crystal  system  functional  remark  shortest interfacial Al–Ni bond, adsorbate Al to surface Ni [Å]  minimum Al-Al bond length between adsorbate and surface [Å]  shortest interfacial H–Ni bond, adsorbate H to surface Ni [Å]  longest Al-C bond length in the adsorbate [Å]  length of the Al–H bond in the adsorbed state [Å]
AlH(CH3)2 adsorbate on Al/Ni-terminated NiAl(110) with a preadsorbed dmap density of 2.4 nm⁻²  1.64 nm² cell, dmap: 1-dimethylamino-2-propoxide  rev-vdW-DF2  the layer rearranges into a higher form than its reference, and a lower one may exist; an adsorbed state may be short-lived; the layer has a lower arrangement that the search missed  2.77  3.13  1.55  2.02  1.80